Simulation summary

CrSnGe (I4mm) by DFT-PBEsol (remark: doubtful: it relaxed to a cell whose proportions differ from the given one's by over 8%) -> theoretical bandgap energy 0.0 eV
Pb2SeTe (P4/nmm) by MS-PBEl -> formation energy -0.4 eV per atom
K5AuCl4 (C2/m) by PET-OMAD-S (machine-learned potential) -> V/N 32 Å3/atom
Ga2Se2Te (R3m), with the lattice vectors of Sb2Se2Te by r²SCAN+rVV10 -> average nearest-neighbor distance ⟨dNN⟩ 2.722 Å, avg. NN distance at the Ga site (6 neighbors) 2.810 Å
MgZn4SSe4 (I-4m2) by PET-OMAD-S+D3(BJ) (machine-learned potential) -> G_VRH 24.02 GPa, E_VRH 64.21 GPa, C11 107.7 GPa, C12 33.26 GPa, C13 55.09 GPa, C33 87.50 GPa
CaInVF6 (P312) by r²SCAN+rVV10 -> hole effective mass mh* harmonically averaged over directions 2.572 m_0, largest atomic spin magnetic moment 1.646 Bohr magnetons
Ti4AlSiN2 (P-6m2) by PET-MAD-S 1.6 (machine-learned potential) -> C44 146.6 GPa, ν_VRH 0.201, polycrystalline longitudinal sound velocity 8.299 km s⁻¹, speed of sound (shear waves, polycrystal) 5.077 km s⁻¹, Debye temperature derived from elastic moduli 713.9 K
K2Cd2STe2 (C2/m) by DFT-PBEsol -> static relative permittivity 13
Li2MgBr4 (Cmmm) by HSE06+BSE -> n(589 nm) with excitonic effects 2.027
Pd7Fe (Fm-3m) by DFT-HSE06 -> net magnetization 0.7 μB per atom
AgCu (Amm2) by DFT-PBEsol (remark: without LO-TO splitting) -> maximum zone-center phonon frequency (no LO-TO splitting) 259 cm⁻¹
TiNiSi4 (C2/m) by DFT (LDA) -> theoretical bandgap energy 0.0 eV
Fe2Co3Ge (P-3m1) by HSEsol -> N(E) within ~0.2 eV of EF 0.112 states/eV per atom, spin polarization near the Fermi level 99.88 %, largest atomic spin magnetic moment 3.295 Bohr magnetons
SnGeSi2O8 (C2/m) by DFT-r2SCAN -> V/N 9 Å3/atom
Rb3AuC4N4 (R3c) by r²SCAN+SOC -> V/N 22 Å3/atom
CdO (R3m), +2% axial strain in the [0001] direction by DFT-HSE06 -> theoretical bandgap energy 1.0 eV [lab value: unstrained CdO (Fm-3m): optical gap 2.5 eV]